{"compound": "BeB2C2", "space_group": "Pnma", "method": "DFT (r2SCAN)", "bulk modulus [GPa]": 192}
{"compound": "La3Ce4Th4", "space_group": "I4/mmm", "method": "DFT (r2SCAN)", "bulk modulus [GPa]": 38}
{"compound": "Cs2LiBiF6", "space_group": "Fm-3m", "method": "r²SCAN+rVV10", "bulk modulus [GPa]": 42}
{"compound": "PbFCl-type EuOCl", "space_group": "P4/nmm", "method": "DFT-PBE", "bulk modulus [GPa]": 61}